First-principles data

[r2SCAN+SOC] ScCu4Al (F-43m, #216), Ge substituting for Al (GeAl), 1-in-4 replacement: electronic DOS in a window of about ±0.4 eV centered on the Fermi energy = 0.269 states/eV per atom
[PET-MAD-S 1.6 (machine-learned potential)] Hf2Pt3Pd (P4mm, #99) (remark: without LO-TO splitting): maximum zone-center phonon frequency (no LO-TO splitting) = 174 cm⁻¹
[vdW-DF-C09] MgZn7O8 (I-42m), N substituting for O (next to 4 Zn), 1 in 16 (remark: doubtful): calculated largest energy gap near the Fermi level = 0.823 eV
[AM05] CoCu4Al2 (R-3m, #166), Fe substituting for Cu (FeCu) (next to 12 Cu), doped with 25% iron: electronic DOS in a window of about ±0.4 eV centered on the Fermi energy = 0.712 states/eV per atom, electron spin polarization in an energy window around EF = -35.78 %, net magnetic moment of the simulation cell (spin only) = 3.374 μ_B, largest local magnetic moment (spin contribution) = 2.617 μ_B